Computed values

Formula	Case	Theory	Remark	Result
Mo(acac)3* → Mo(CH3C(O)CC(CH3)O)(acac)2* + H* step on molybdenum (110) bearing 11.4 adsorbed Si atoms per nm²	1.75 nm² cell, acac: acetylacetonate	optB88-vdW//rev-vdW-DF2	the same calculation in rev-vdW-DF2 missed its lab check on clean surfaces' barriers	activation energy from the adsorbed reactant 0.81 eV; apparent activation barrier, referenced to the gas-phase reactant -0.97 eV
reaction Rh(hfac)(CO)2* → Rh(CO)2* + hfac* on Rh(111) precovered with 2.5 I per nm²	1.57 nm² cell, hfac: hexafluoroacetylacetonate	RPBE//rev-vdW-DF2	the barrier may be too high, as the path starts above the reactants' lowest state; the reactant is unbound in this method, so this means little	activation energy from the adsorbed reactant 0.77 eV
Ir(acac)3(ads) → Ir(acac)2(ads) + acac(ads) on acac-precovered Ir(111) (1.9 acac/nm²)	1.61 nm² cell, acac: acetylacetonate	optB88-vdW//rev-vdW-DF2	the same calculation in rev-vdW-DF2 missed its lab check on clean surfaces' barriers; an adsorbed state may be short-lived; the barrier may be too high, as the path starts above the reactants' lowest state; DFT didn't follow the whole path	activation energy from the adsorbed reactant 2.18 eV
the reaction HCOOH* → HCO* + OH* on Ru(0001) precovered with 2.9 CH2CHCH2 per nm²	1.02 nm² cell	rev-vdW-DF2	this method missed its lab check on clean surfaces' barriers	activation energy from the adsorbed reactant 0.18 eV; transition-state destabilisation relative to the clean surface, both energies referenced to the gas (positive = less stable) -0.03 eV